Crystal  System  Theory  Remark  Binding energy of the Ru 3d5/2 photoemission line (zero at the Fermi level, calibrated using one measured line) [eV]  Ru 3d5/2 CLS relative to the substrate component [eV]
Ru(0001)-(2×2) with 0.25 ML of O in hcp sites  surface Ru atom (bonded to H and 9 Ru, and to Si of the adsorbate; 1.2 Å below the adsorbate-free surface's top heavy atom) beside intact adsorbed SiH2, at a coverage of 0.99/nm²  RPBE ΔSCF on r²SCAN+rVV10 geometries  its lab check passed, but had no case like this; a bond of the surface opens  279.75  -0.25